Computed values

We ran DD-PBE0 on HSE06 geometries on the complex formed by In on the Ga site and a Ga monovacancy (In_Ga–V_Ga) in wurtzite GaN (charge -1, spin 1, about Cs symmetry, nucleus: Ga with 4 N at 1.92 to 1.95 Å, 1.92 Å from the atom with the most spin, mean of 2 alike) and found that its ⁶⁹Ga quadrupolar coupling constant CQ is 11.7 MHz and its local spin population from Voronoi analysis is -0.005 electrons.
When the complex formed by Be on the Ga site and a Ga monovacancy (Be_Ga–V_Ga) in β-Ga2O3 (charge -1, spin 1/2, on the Ga site with 4 O at a mean 1.84 Å and the Ga site with 6 O at a mean 2.00 Å, about C1 symmetry, nucleus: Ga with 4 O at 1.81 to 1.85 Å, 4.07 Å from the atom with the most spin) is calculated with r²SCAN on HSE06 geometries (remark: this charge is never the stable one; the ground state is unsure), the ⁶⁹Ga quadrupolar coupling constant CQ is -19.9 MHz and the local spin population from Voronoi analysis is 0.001 electrons.